DFT results

[GGA-PBEsol] Ta4Mo [R-3m]: elastic constant C33 = 337.3 GPa, elastic constant C44 = 81.76 GPa, Poisson's ratio (Hill average) = 0.346, longitudinal speed of sound in a polycrystal = 4.496 km/s, transverse speed of sound in a polycrystal = 2.179 km/s, elastic Debye temperature = 283.0 K